tetragonal Ga$_3$In$_4$Sb$_7$ in I-4m2 by vdW-DF2 -> calculated gap between the highest occupied and lowest unoccupied levels 0.000 eV
triclinic Al$_3$Ga$_4$AsSb$_6$ in P1, neutral arsenic on the aluminum site (site 1 of 3), 42-atom cell by AM05 -> calculated gap between the highest occupied and lowest unoccupied levels 0.000 eV
rhombohedral SnMnTl$_2$Cl$_6$ in R-3, manganese-site indium, 1 in 4 by PBEsol (remark: not the ground state; doubtful: the moment doesn't fit the electron count, so bands are partly filled on this k-mesh) -> calculated gap between the highest occupied and lowest unoccupied levels 0.000 eV
trigonal ordered Cd$_{0.75}$Zn$_{0.25}$S$_{0.125}$Se$_{0.875}$ in P3m1, neutral cadmium vacancy (site 4 of 6), 48-atom cell by DD-r²SCANH -> calculated gap between the highest occupied and lowest unoccupied levels 0.000 eV, maximum local spin moment 0.074 μB
monoclinic OsRb$_2$F$_2$Cl$_4$ in C2/m, neutral chlorine vacancy, 36-atom cell by TPSSh -> calculated gap between the highest occupied and lowest unoccupied levels 0.784 eV, total magnetic moment per cell 9 μB, maximum local spin moment 2.286 μB
Mg2Cd4S5Se in Cm, neutral Mg interstitial, 36-atom cell by LDA -> calculated gap between the highest occupied and lowest unoccupied levels 0.000 eV
cubic Al$_2$Ta$_3$C in P4$_1$32, carbon-site phosphorus, 1 in 4 by HSE06 -> calculated gap between the highest occupied and lowest unoccupied levels 0.000 eV
monoclinic ZnCaSb$_2$ in C2/m, zinc-site aluminum, 1 in 8 by r²SCAN -> calculated gap between the highest occupied and lowest unoccupied levels 0.000 eV
tetragonal CZTSe in I-42m, selenium-site oxygen, 1 in 16 by LDA -> calculated gap between the highest occupied and lowest unoccupied levels 0.000 eV
wolframite-type nickel molybdate, oxygen-site fluorine (next to 1 Mo and 2 Ni), 1 in 16 by SOGGA11 (remark: not the ground state) -> calculated gap between the highest occupied and lowest unoccupied levels 0.000 eV
diindium pentatelluride(I), indium-site silicon (site 2 of 2), 25% Si by HSE06+D3(BJ) -> calculated gap between the highest occupied and lowest unoccupied levels 0.000 eV
InGeS$_3$, indium-site zinc in a sheet, 1 in 8 by r²SCAN+D3(BJ)-ATM -> calculated gap between the highest occupied and lowest unoccupied levels 0.000 eV
cubic SnCoMnTi in F-43m by N12 -> calculated gap between the highest occupied and lowest unoccupied levels 0.017 eV
rhombohedral InSbTe$_2$ in R3m, tellurium-site arsenic (site 1 of 2), 1 in 14 by PBEsol -> calculated gap between the highest occupied and lowest unoccupied levels 0.000 eV
tetragonal In$_7$AsSb$_6$ in I-4m2, neutral indium vacancy (site 2 of 4), 28-atom cell by LDA -> calculated gap between the highest occupied and lowest unoccupied levels 0.000 eV
Te$_2$As$_2$Se, tellurium-site bismuth in a sheet, 1 in 24 by r²SCAN -> calculated gap between the highest occupied and lowest unoccupied levels 0.000 eV
Sn2GeSi9 in P1, neutral Sn interstitial, 24-atom cell by HSE06 -> calculated gap between the highest occupied and lowest unoccupied levels 0.000 eV
monoclinic ordered In$_{0.25}$Ga$_{0.75}$As$_{0.25}$Sb$_{0.75}$ in Pm, antimony-site tellurium (site 2 of 3), 1 in 12 by HSE06 -> calculated gap between the highest occupied and lowest unoccupied levels 0.000 eV
trigonal ordered Hf$_{0.6}$Ti$_{0.4}$S$_{0.4}$Se$_{1.6}$ in P3m1, neutral hafnium vacancy (site 3 of 3), 45-atom cell by r²SCAN -> calculated gap between the highest occupied and lowest unoccupied levels 0.000 eV
trigonal SnPb$_5$S$_5$Te in P3m1, tin-site aluminum, 1 in 4 by SOGGA -> calculated gap between the highest occupied and lowest unoccupied levels 0.000 eV
monoclinic ordered Sn$_{0.375}$Ge$_{0.4375}$Si$_{0.1875}$ in Pm by r²SCAN0 -> calculated gap between the highest occupied and lowest unoccupied levels 0.154 eV
monoclinic ordered Hf$_{0.5}$Ti$_{0.5}$S$_{1.25}$Se$_{0.75}$ in Pm by rev-vdW-DF2 -> calculated gap between the highest occupied and lowest unoccupied levels 0.000 eV
monoclinic In$_2$B$_5$N$_7$ in Cm, indium-site cadmium (site 2 of 2), 16.7% Cd by r²SCAN -> calculated gap between the highest occupied and lowest unoccupied levels 0.000 eV
trigonal VCaRbCl$_6$ in P312, neutral vanadium self-interstitial, 27-atom cell by Hartree-Fock -> calculated gap between the highest occupied and lowest unoccupied levels 11.04 eV
Bi2Sb2S3 in R-3m, Pb substituting for Sb, 1 in 8 by LDA -> calculated gap between the highest occupied and lowest unoccupied levels 0.000 eV
tetragonal titanium(IV) sulfide in I4$_1$/amd by AM05 -> calculated gap between the highest occupied and lowest unoccupied levels 0.000 eV
tetragonal silver thiogallate, gallium-site iron, 1 in 8 by LDA -> calculated gap between the highest occupied and lowest unoccupied levels 0.138 eV
ReOF$_2$, neutral fluorine vacancy (site 2 of 2) in a sheet, 32-atom cell by BEEF-vdW (remark: doubtful: a missing or small moment may come from starting with too little spin, or none) -> calculated gap between the highest occupied and lowest unoccupied levels 0.000 eV
cubic Al$_2$Nb$_3$C in P4$_1$32, niobium-site silver, 1 in 12 by MS0 -> calculated gap between the highest occupied and lowest unoccupied levels 0.000 eV
tetragonal zirconium monosulfide in I4$_1$md, zirconium-site bismuth, 1 in 18 by GFN1-xTB (tight binding) -> calculated gap between the highest occupied and lowest unoccupied levels 0.000 eV
orthorhombic magnesium molybdate in Cmcm, neutral magnesium vacancy, 36-atom cell by DD-r²SCANH -> calculated gap between the highest occupied and lowest unoccupied levels 3.826 eV, total magnetic moment per cell 2 μB, maximum local spin moment 0.661 μB
chalcopyrite zinc tin arsenide, zinc-site tungsten, 25% W by OFR2 -> calculated gap between the highest occupied and lowest unoccupied levels 0.000 eV